Computed values

| compound | space group | method | magnetocrystalline anisotropy constant K (PBEsol) [MJ/m³] | E_MCA per magnetic atom (PBEsol) [meV] | PBEsol m_orb at the site with the largest local moment [Bohr magnetons] |
|---|---|---|---|---|---|
| ThMnSi | Pnma | PBEsol with spin-orbit coupling in second variation | 2.81 | 1.083 | -0.015 |